Calculated properties

Ta(110) (clean surface), F atom (in F3Si; bonded to Si) of reacted SiF4 (split into F3Si (on Ta) and F (on Ta)), surface coverage 0.81 nm⁻² by r2SCAN+rVV10 (remark: other products may be lower) => interatomic distance between bonded F and Si atoms 1.58 Å, vertical position with respect to the top non-H surface atom prior to adsorption 3.7 Å
4H-SiC [P63mc], F on C's site next to vanadium (V, which isn't a vacancy) on Si's site, 4H polytype, charge +2, C1 symmetry by HSE06 at r2SCAN's lattice => smallest bond length r(F–Si) at the defect centre 1.873 Å